Simulation summary

Q: What does hybrid DFT (HSE06) give for cubic K2LaNpO6 [Fm-3m, cubic]?
A: The computed band gap is 3.16 eV.

Task: estimate the DFT (r2SCAN) result for Ga2(BO3)F3 [P21212].
Answer: energy of formation -2.60 eV/atom